Calculated properties

- YScTa2O8 in P2: DFT-PBE calculated widest gap in the density of states around E<sub>F</sub> 4.164 eV, calculated gap between the highest occupied and lowest unoccupied levels 4.164 eV
- ordered InSe<sub>0.75</sub>S<sub>0.25</sub> in P3m1, #156, neutral Se-site vacancy (site 3 of 3), 32-atom cell: HSE06@PBE calculated widest gap in the density of states around E<sub>F</sub> 0.822 eV, calculated gap between the highest occupied and lowest unoccupied levels 0.822 eV
- CdZn<sub>5</sub>S<sub>3</sub>Se<sub>3</sub> in P3m1, #156, Sb replacing S (site 2 of 3), 1 in 9: MS2 (remark: doubtful: the moment doesn't fit the electron count, so bands are partly filled on this k-mesh) calculated widest gap in the density of states around E<sub>F</sub> 0.983 eV, calculated gap between the highest occupied and lowest unoccupied levels 0.000 eV
- Ga5AlPAs5 in Pm, Fe substituting for Ga (site 1 of 5), 1 in 10: PBE0 (remark: doubtful: the moment doesn't fit the electron count, so bands are partly filled on this k-mesh) calculated widest gap in the density of states around E<sub>F</sub> 0.943 eV, calculated gap between the highest occupied and lowest unoccupied levels 0.000 eV, total spin magnetic moment of the cell 3.5 μB, largest atomic spin magnetic moment 3.363 μB
- GaAl5P3As3 in P3m1, Zn substituting for Al (site 3 of 5), 1 in 20: HSE06+D3(BJ) calculated widest gap in the density of states around E<sub>F</sub> 1.659 eV, calculated gap between the highest occupied and lowest unoccupied levels 0.000 eV
- spinel cadmium aluminum sulfide, neutral Al interstitial, 28-atom cell: rev-vdW-DF2 calculated widest gap in the density of states around E<sub>F</sub> 1.054 eV, calculated gap between the highest occupied and lowest unoccupied levels 0.000 eV; vs experiment: undoped CdAl2S4 (tetragonal, I-4): band gap 4.2 eV (approximate)
- Hf3ZrO8 in Pmm2, neutral O vacancy (site 1 of 6), 48-atom cell: DFT-r2SCAN calculated widest gap in the density of states around E<sub>F</sub> 2.846 eV, calculated gap between the highest occupied and lowest unoccupied levels 1.490 eV
- tetragonal PbTiO3 in P4mm: DFT-PBEsol calculated widest gap in the density of states around E<sub>F</sub> 1.634 eV, calculated gap between the highest occupied and lowest unoccupied levels 1.634 eV
- Cu3TeS3Cl in R3m: DFT-PBE calculated widest gap in the density of states around E<sub>F</sub> 0.698 eV, calculated gap between the highest occupied and lowest unoccupied levels 0.698 eV
- HfZr<sub>2</sub>TiO<sub>8</sub> in Pm, #6: DFT-HSE06 calculated widest gap in the density of states around E<sub>F</sub> 3.927 eV, calculated gap between the highest occupied and lowest unoccupied levels 3.927 eV
- ordered Sc<sub>0.75</sub>In<sub>0.25</sub>N in C2/m, #12, Ge replacing In, 1 in 4: DFT (LDA) calculated widest gap in the density of states around E<sub>F</sub> 0.688 eV, calculated gap between the highest occupied and lowest unoccupied levels 0.000 eV
- ScSi<sub>2</sub>NbO<sub>8</sub> in I-4m2, #119, Ga replacing Si (site 1 of 2), 1 in 6: DFT-HSE06 calculated widest gap in the density of states around E<sub>F</sub> 4.009 eV, calculated gap between the highest occupied and lowest unoccupied levels 0.000 eV, total spin magnetic moment of the cell 0.998 μB, largest atomic spin magnetic moment 0.084 μB